First-principles data

According to HSE06 on r²SCAN geometries, an In atom (neighbours O at 2.11, 2.12, 2.15, 2.16 and 2.21 Å; nearest metal Ga at 3.00 Å; 5.48 Å from the defect) at an O vacancy holding one H (charge 0; as H on metal; the missing O was bonded to 2 In and 1 Zn; nearest metals In at 1.6 Å, Zn at 2.4 Å, In at 2.4 Å, Ga at 3.0 Å and In at 3.7 Å) in low-density a-InGaZnO4 model with ρ = 4.75 g·cm⁻³ (remark: not checked against measurements; a learned potential made the glass; it may ionize in a larger cell; this method's Ga and In couplings were 30 to 70% too small in two measured radicals; the isotropic part lacks core polarization; this form is never the stable one in HSE06) has an isotropic ¹¹⁵In HFCC of 134 MHz, a ¹¹⁵In hyperfine interaction along the principal axis of weakest coupling of 131 MHz, a ¹¹⁵In HFCC (intermediate-magnitude principal component) of 131 MHz and a largest-magnitude principal value of the ¹¹⁵In hyperfine tensor of 141 MHz.